{"compound": "Pd1 Pt1 S2 Se2", "space_group": "P-1, triclinic", "method": "TPSS", "remark": "doubtful: it includes the strain energy of another functional's geometry", "energy of mixing from PdSeS and PtSeS in the P21/c structure [meV/atom]": 0.353}